DFT results

Compound; Symmetry; Case; Functional; Remark; Result
amorphous In-Ga-Zn oxide (In:Ga:Zn = 4:1:1); -; "O atom (bonded to 2 In and 1 Ga; 1.58 Å from the defect) at interstitial H (charge -1; as a hydroxyl; nearest metals Ga at 2.5 Å, Ga at 2.5 Å, In at 2.6 Å, In at 2.7 Å and In at 2.8 Å)"; LAK on r2SCAN geometries; "such values missed their lab check; a learned potential made the glass; the structure isn't a minimum in HSE06; metals trap two of the electrons, and in HSE06 such forms are almost never as stable as charge +1"; oxygen-17 quadrupolar coupling C_Q -3.62 MHz
monoclinic HfO2; -; Os_Hf, charge 0, spin 1, about C1 symmetry, nucleus: O with 1 Os at 2.09 Å and 3 Hf at 2.16 to 2.29 Å, 2.09 Å from the atom with the most spin; r2SCAN on HSE06 geometries; in a test radical the isotropic part was over 25% off the all-electron value; "¹⁷O A_iso -9.27 MHz; electron–nuclear dipolar coupling constant T for ¹⁷O (A∥ = A_iso + 2T) 2.82 MHz"
a-InGaZnO (In:Ga:Zn = 3:2:1); -; "O atom (bonded to 4 In; 3.61 Å from the defect) at interstitial H (charge -1; as H on metal; nearest metals In at 1.9 Å, In at 1.9 Å, Zn at 2.3 Å, In at 2.7 Å and Ga at 3.3 Å)"; r2SCAN; "such values missed their lab check; a learned potential made the glass; usually not the lowest form at this charge"; "oxygen-17 quadrupolar coupling C_Q 0.98 MHz; ηQ 0.76"
adsorbed CO on RhAl(110) (mixed Al/Rh termination, Cl precoverage 4.0 nm⁻²); -; 1.01 nm² cell; optB88-vdW//rev-vdW-DF2; the same calculation in rev-vdW-DF2 missed its lab check on clean surfaces; "binding energy to the surface (negative if bound) -1.70 eV; adsorption energy penalty vs. the clean surface (positive = weaker binding) 0.11 eV"
TiSi2; Cmcm; Cd on Si's site, the lowest of the inequivalent sites; RPBE on r2SCAN geometries; not checked against measurements; heat of solution of cadmium (references: bulk Cd and bulk Si) 1.31 eV
Si0.5Ge0.5(100)-(2×1), with one F on each dimer atom; -; "etch step (*Ge)(*Si)GeF2 + HF(g) → (*Si)GeF3 + *GeH (HF breaking the Ge-Ge back bond; once the site has reacted with 1 F2), at the Ge that starts bonded to F at 1.72, F at 1.78, Si at 2.40 and Ge at 2.43 Å, whose 2.43 Å bond breaks, 1.22 nm² cell"; RPBE//r2SCAN+rVV10; "r2SCAN+rVV10 missed its lab check on barriers; one random arrangement of the alloy"; "reaction barrier measured from the adsorbed initial state 1.92 eV; ΔE‡ measured from the separated reactants 1.83 eV; reverse barrier 1.32 eV"
quartz (SiO2); P3_221, no. 154; Ag_Si, charge +1, spin 1, about C1 symmetry, nucleus: O with 1 Si at 1.70 Å and 1 Ag at 2.23 Å, 2.94 Å from the atom with the most spin; DD-PBE0 on HSE06 geometries; "a lower, rearranged state exists; may be spin-contaminated"; "¹⁷O A_iso -27.5 MHz; electron–nuclear dipolar coupling constant T for ¹⁷O (A∥ = A_iso + 2T) -69.0 MHz; ¹⁷O quadrupolar coupling constant CQ -15.2 MHz; integrated spin magnetization in the atom's Voronoi volume 0.945 electrons"
short-circuited RuAl(001)/Ga0.67Sc0.33N(0001)/RuAl(001) capacitor with a wurtzite film and Ru-terminated electrodes; -; 8 cation planes thick, ordered alloy with zigzag chains of the rarer cation, CsCl-type RuAl strained to fit the film, single domain; LDA on r2SCAN+rVV10 geometries; "the same calculation in HSE06 missed its lab check; an interface reacted"; "Schottky barrier for electrons ΦBn (P away from the contact) 1.52 eV; Schottky barrier for electrons ΦBn (P toward the contact) 1.00 eV; hole SBH at the interface on the tail side of the polarization vector 1.55 eV; EF − EV at the interface that the polarisation points towards 2.07 eV"
cubic Mo; Im-3m, no. 229; (100) cleavage with H occupying interstitial sites on the fracture plane, 5.03 H per nm² or 1 per 2 primitive cells of the plane, neutral cell, cut between atomic planes 1.58 Å apart; r2SCAN; r2SCAN probably overstates the clean faces' magnetism; "maximum local magnetic moment at a rigid opening of 2.2 Å 0.53 μB; largest magnetic moment on any atom after complete rigid separation 0.52 μB"
hydrogen-terminated Si(111) surface; -; reaction Cl(g) + H* → HCl(g) (abstraction by a radical) at a surface Si atom, 1.15 nm² cell; rev-vdW-DF2//r2SCAN+rVV10; "not checked against measurements; other bonds change too; the surface has already gained unpaired spins"; energy change on reactant adsorption (adsorbed minus separated) -1.64 eV
amorphous In-Ga-Zn oxide (In:Ga:Zn = 1:2:1); -; O atom (of those within 4 Å) whose 1s level changes most at an O vacancy (charge 0); r2SCAN with half a core hole; "such values missed their lab check; a learned potential made the glass; some sites include a lasting rearrangement of the glass"; "site-averaged O K-edge XANES onset energy (32 sites, 0.25 Mb cross-section criterion, 1 eV broadening, energy scale aligned with the measured ZnO peak) 531.90 eV; minimum O K-edge absorption onset over 32 sites (cross-section threshold 0.25 Mb, 1 eV broadening, calibrated to the measured ZnO peak) 530.49 eV; O K-edge XANES onset energy (maximum across 32 sites, 0.25 Mb cross-section criterion, 1 eV broadening, energy scale aligned with the measured ZnO peak) 532.95 eV; site-to-site variation in the oxygen K-edge onset (1σ, 32 sites) 0.59 eV; mean O K-edge onset energy of the 7 sites coordinated by 2 Ga and 1 Zn (at a cross section of 0.25 Mb, 1 eV broadening, aligned to the experimental ZnO peak) 532.40 eV; mean O K-edge onset energy of the 3 sites coordinated by 2 In and 1 Ga (at a cross section of 0.25 Mb, 1 eV broadening, aligned to the experimental ZnO peak) 531.18 eV"
unsupported 8-cation-layer (011) slab cleaved from ferroelectric o-ZrO2 (Pca21); -; polar axis c, with 3 NH3 taken up on each face per 38 Å² cell; r2SCAN+rVV10; "not checked against measurements; the bare film is only metastable; it may have no barrier to the lower form; some molecules are loosely bound and turn easily; sensitive to the arrangement of H; only metastable"; IP − IP_bare (each from the bulk valence band edge and averaged over both faces) -0.89 eV